DFT results

crystal  symmetry  system  theory  remark  result
clean Al(111)  -  Pt atom (in C3H9Pt; bonded to 3 C, and to 4 Al of the surface) of reacted Pt(MeCp)Me3 (split into C3H9Pt (on Al) and C6H7 (on Al)), surface coverage 0.91 nm⁻²  r2SCAN on r2SCAN+rVV10 geometries  other products may be lower  atoms-in-molecules (AIM) charge on Pt in the ground state -1.54 e; q_Bader(Pt) with the core hole (hole charge included) -1.34 e; Bader electron gain ΔN of the adsorbate in response to core ionization (overestimates the transferred charge) 0.69
amorphous gallium zinc oxide with an atomic Ga:Zn ratio of 5:1  -  O atom (bonded to 3 Ga; 3.68 Å from the defect) at an O vacancy with one H 2.9 Å away (charge -1; as H on metal; the missing O was bonded to 3 Ga; the metals nearest to the vacant site are Ga at 1.6 Å, Ga at 1.6 Å, Ga at 2.1 Å, Ga at 3.4 Å and Ga at 3.4 Å)  HSE06 on r2SCAN geometries  such values missed their lab check; a learned potential made the glass; metals trap two of the electrons  ¹⁷O quadrupolar coupling constant C_Q 5.84 MHz
interstitial H in amorphous In-Sn oxide (In:Sn = 9:1)  -  153-atom sample no. 4  DD-PBE0 + transition-state theory with r2SCAN prefactors  a learned potential made the glass; the activation energy is too high, to judge by measurements on In-Ga-Zn oxides  activation energy for defect diffusion (charge +1, 100–400 °C) 0.96 eV; log10 of the diffusion prefactor in cm²/s (charge +1, 100 to 400 °C) -2.8
bare Cu2O(111)  -  C atom (in C2H5; bonded to 2 H and C, and to O of the surface) of reacted ZnEt2 (split into C2H5Zn (on Cu and O) and C2H5O (with O from the slab, with no bond to the surface)), coverage 0.81 per nm²  HSE06 ΔSCF on r2SCAN+rVV10 geometries  its lab check passed, but had no case like this; another termination may be more stable; the surface is metastable, as it has a lower form; includes a rearrangement of the slab; other products may be lower; less sure, as electrons probably drifted into a level that the hole pulls down  C 1s binding energy (referenced to the vacuum level of the adsorbate-free surface, calibrated to one measured line) 291.40 eV
ZrN  Fm-3m  free-standing 1.03 nm diameter [100] nanowire, 32 atoms per repeat, as Zr16N16  RPBE on rescaled r2SCAN geometries  not checked against measurements  formation energy per atom relative to the parent bulk crystal at 0 K 0.438 eV atom⁻¹; surface excess energy based on nominal area at 0 K 1.49 J/m^2
GaMe3 adsorbed on bare anatase TiO2(001)  -  molecular adsorption, coverage 0.78 nm⁻²  r2SCAN+rVV10  partly dissociated, with a bond stretched by over 18%; the real surface's reconstruction is left out; the surface is metastable, as it has a lower form; a bond of the surface opens  Q_Bader(adsorbate), net 0.24 e; vacuum energy level shift on adsorption -0.09 eV
interstitial C near the interface of Si4O5N2 on Si(001)  -  0.7 Å into the Si from interface 2, bonded to 1 H + 3 Si at charge +2, bonded to 3 Si at charge -2, Fermi level at the VBM of Si, against graphite  r2SCAN  one site in one model; the defect moves or rebonds away from this site; not checked against measurements  defect formation energy in charge state +2 3.18 eV; defect formation energy in charge state +1 1.96 eV
bare monoclinic HfO2(001)  -  C atom (bonded to H, 2 C and Co; one of 5 alike) of intact adsorbed CoCp(CO)2, coverage 0.95 per nm²  r2SCAN ΔSCF on r2SCAN+rVV10 geometries  not checked against measurements; the surface is metastable, as it has a lower form; a bond of the surface opens  initial-state part of the C 1s shift (relative to C bonded to H, 2 C and Co in gaseous CoCp(CO)2) 0.34 eV
beta-Ga₂O₃  -  germanium-on-gallium substitution next to an aluminum-on-gallium substitution, charge +1, on the Ga site with 6 O at 1.94 to 2.07 Å and the Ga site with 4 O at 1.84 to 1.87 Å, atom: O with 1 Ge at 1.77 Å, 1 Al at 1.96 Å and 1 Ga at 2.03 Å, 1.8 Å from the defect  PBEsol ΔSCF on r2SCAN geometries  such values missed their lab check  O 1s XPS chemical shift vs. the equivalent site in the defect-free crystal 1.01 eV; O 1s binding energy minus its site-averaged value in the defect-free lattice 0.79 eV
InF₃(011̄2)  -  reaction In(tfac)* + 2 F* → In vacancy + InF2(tfac)(g) (tfac = trifluoroacetylacetonate) at a top In atom (originally bonded to 6 F), surface unit cell of 1.17 nm²  HSE06-D3(BJ)//r2SCAN+rVV10  not checked against measurements  etch product desorption energy 4.43 eV
Ti₃SiC₂  P6₃/mmc, #194  O at a vacancy trap on the Ti sublattice, most stable of the nonequivalent Ti vacancy sites, O neighboring 3 Ti, one Si displaced from its regular site to a lattice site of Ti  r2SCAN  -  partial charge on oxygen from Bader analysis -1.22 e; Bader atomic volume of oxygen 12.4 Å^3
amorphous In-Ga-Zn-O (In:Ga:Zn = 2:1:3)  -  In atom (bonded to 6 O; to 5 O without the defect; 3.06 Å from the defect) at interstitial H (charge -1; as a hydroxyl; nearest metals Zn at 2.5 Å, In at 2.7 Å, Zn at 2.7 Å, Zn at 2.8 Å and In at 3.1 Å)  r2SCAN  such values missed their lab check, which had only other elements; a learned potential made the glass; metals trap two of the electrons, and in HSE06 such forms are almost never as stable as charge +1; includes a lasting rearrangement of the glass  ¹¹⁵In quadrupolar coupling constant C_Q 292 MHz; η (EFG) 0.36